{"compound": "6L MoS₂ with layer sequence AbA–BcB–AbA–CaC–BcB–CaC (bottom to top)", "system": "sites lettered from the bottom, anions in capitals", "method": "rev-vdW-DF2", "remark": "not checked against measurements", "spacing between the facing atomic planes of layers 1 and 2 (from the bottom) [Å]": 3.016, "spacing between the facing atomic planes of layers 2 and 3 (from the bottom) [Å]": 3.015, "spacing between the facing atomic planes of layers 3 and 4 (from the bottom) [Å]": 3.015, "spacing between the facing atomic planes of layers 4 and 5 (from the bottom) [Å]": 3.016, "spacing between the facing atomic planes of layers 5 and 6 (from the bottom) [Å]": 3.017}
{"compound": "6-layer WSe₂ in AbA BcB CaC BcB AbA BcB stacking", "system": "sites lettered from the bottom, anions in capitals", "method": "LDA", "remark": "not checked against measurements", "spacing between the facing atomic planes of layers 1 and 2 (from the bottom) [Å]": 3.077, "spacing between the facing atomic planes of layers 2 and 3 (from the bottom) [Å]": 3.086, "spacing between the facing atomic planes of layers 3 and 4 (from the bottom) [Å]": 3.088, "spacing between the facing atomic planes of layers 4 and 5 (from the bottom) [Å]": 3.088, "spacing between the facing atomic planes of layers 5 and 6 (from the bottom) [Å]": 3.079}